| compound | symmetry | case | theory | remark | result |
|---|---|---|---|---|---|
| CdHgS2 | I-42d | +1% biaxial strain in the (100) plane | RS-DDH | - | calculated lowest direct bandgap 1.095 eV |
| monoclinic BaAuBSe$_3$ | C2/m | external pressure of 6 GPa | r2SCAN | without LO-TO splitting | highest optical phonon frequency at Γ 782 1/cm |
| tetragonal SrS$_2$ | I4/mcm | - | r2SCAN | - | elastic stiffness coefficient c$_{33}$ 94.95 GPa; elastic stiffness coefficient c$_{44}$ 28.10 GPa; Poisson's ratio ν$_H$ in the Hill approximation 0.252; longitudinal wave velocity of the polycrystalline aggregate 5.211 km/s; polycrystalline shear wave velocity 3.000 km/s; Debye temperature Θ$_D$ from the average sound velocity 343.6 K |
| Mg2BeHg3Se3Te3 | Cm | - | HSE06 | - | minimum optical phonon frequency ω$_{min}$ at the Γ point (imaginary modes negative) 30.34 1/cm |
| CaSn2As | P4/mmm | on the lattice of CaSn2Sb | SOGGA | - | minimum optical phonon frequency ω$_{min}$ at the Γ point (imaginary modes negative) 31.59 1/cm |
| RbLi2As | Fm-3m | - | SevenNet-l3i5 (machine-learned potential) | without LO-TO splitting | highest optical phonon frequency at Γ 208 1/cm |
| tetragonal ordered CdSn$_{0.5}$Ge$_{0.5}$As$_2$ | I$\bar{4}$2m | - | HSE06 | - | formation enthalpy -0.14 eV per atom |
| tetragonal K$_2$CrH$_5$ | P4/mmm | - | r2SCAN+SOC | not the ground state | net spin moment 0.38 μ_B/atom |